Calculated properties

Q: What does r²SCAN+rVV10 shifted to the HSE06 gap give for AgBr8CsGa2 [P-3]?
A: The RI at 589 nm (polarization ⊥ c) is 1.93 and the refractive index for 589 nm light polarised parallel to the c-axis is 1.92.

Q: What does r²SCAN+rVV10 give for RuSeY3 [P21/m]?
A: The E_f is -0.91 eV atom⁻¹.

Task: estimate the r2SCAN result for U2Re3Si5 [P4/mnc].
Answer: electron occupation of the 6d subshell per uranium atom 3.0, occupied U 6d band center relative to the Fermi level -3.51 eV, electron occupation of the 5f subshell per uranium atom 2.9, occupied U 5f band center relative to the Fermi level -0.79 eV, electron occupation of the 5d subshell per rhenium atom 6.1 and occupied Re 5d band center relative to the Fermi level -2.98 eV

Task: estimate the r²SCAN+rVV10 result for rock-salt ITl.
Answer: electron DOS effective mass 0.77 m_e, effective density of states in the conduction band at room temperature 1.7e+19 cm^-3, energy separation to the next conduction band 1.28 eV, hole effective mass m_p* 0.39 m_e, density-of-states mass m_d* for holes 0.98 m_e and effective valence band density of states (300 K) 2.4e+19 cm^-3